Compound & System & Functional & Remark & Result \\
\hline
methylated amorphous SiO₂ with 2.8 Si-CH₃/nm² and 1.4 OH/nm² (model of SiOCH) & reaction O-H* + Ru(EtCp)(dmpd) → O-Ru(dmpd)* + EtCpH (Ru(EtCp)(dmpd) = (2,4-dimethylpentadienyl)(ethylcyclopentadienyl)ruthenium), 1.45 nm² of surface per supercell & r²SCAN+rVV10 & this method missed its lab check on barriers; one patch of a glass that a learned potential made; the slab may have a lower form & activation barrier (from the adsorbed state) 1.83 eV; transition-state energy (relative to the separated reactants) 0.87 eV \\
otherwise H-passivated Si(001)-2×1 surface & reaction BH3(g) → BH2* + H* (dissociative adsorption) at the two atoms of one dimer (bare Si and bare Si), slab model with a 2.36 nm² lateral cell & HSE06-D3(BJ)//r²SCAN+rVV10 with a CCSD(T) cluster correction & r2SCAN+rVV10 missed its lab check on barriers; a higher saddle may lie on the way; the saddle covers only a later part of the step & activation barrier (from the start of the path) 0.00 eV; transition-state energy (relative to the separated reactants) -2.01 eV; reverse barrier 0.10 eV \\